First-principles data

Mg4SSeTe2 (P-42m) / PET-OMat-S (machine-learned potential) (remark: without LO-TO splitting) / ω_max(Γ) 294 cm⁻¹
AuVO2 (R-3m) / DFT (r2SCAN) / net magnetization 0.27 μ_B/atom